Formula	Space group	Case	Theory	Remark	Result
BaAu₂Ga	R3̄m	-	HSE06	-	elastic constant C13 30.97 GPa; elastic constant C33 77.36 GPa; elastic constant C44 13.45 GPa; νH 0.338; polycrystalline P-wave velocity 2.879 km/s; transverse acoustic velocity vT in polycrystalline form 1.425 km/s
Ti2HfSb	P4/mmm	on the lattice of Ti2NbSb	LDA	-	calculated electronic band gap 0.00 eV
MoNiGe₂	P4mm	cell parameters taken from MoNiCu₂	PBEsol	-	⟨dNN⟩ 2.458 Å; ⟨dNN⟩ (Ge site, 12-fold coordination) 2.623 Å
BaHg2	Imma	on the lattice of BaIn2	MN15-L	-	calculated electronic band gap 0.00 eV
RbTlI₂	R3m	-	HSE06	-	calculated minimum vertical band gap 3.685 eV
InAl2GaBAs5	Cm	+3% biaxial strain in the (001) plane	PBEsol	without LO-TO splitting	ω_max(Γ) 576 cm^-1
InGaAlBSb₄	Pm	-	LDA	-	formation enthalpy 0.13 eV per atom
fluorine	C2/m	at p = 4.5 GPa	r²SCAN+rVV10	-	volume 10.6 Å^3/atom